DFT results

Task: estimate the DFT (PBEsol) result for a substitutional vanadium impurity at the Si site in 3C-carborundum (net charge +1 e) (remark: from a small supercell, whose images affect the defect strongly).
Answer: interatomic separation r(V-C) for the 4 C atoms closest to V 1.92 Å and k_stretch(V–C) for the 4 nearest C atoms 12.9 eV/Å²